Computed values

At the HSE03 level, the (010) CsVCl6 surface (space group C2/m) (6.9 Å thick) shows a calculated band-gap energy of 1.89 eV.

According to PBEsol+DMFT, Ni5In2Sn (space group Cmmm) has a calculated band-gap energy of 0.00 eV.

At the DFT-LDA level, the (11-20) surface of Al2BPAs2 (space group P3m1) (9.4 Å film) shows a calculated band-gap energy of 0.51 eV.

At the GW (G0W0 from PBEsol) level, InGa3Se3S (space group Pm) shows a calculated band-gap energy of 1.72 eV.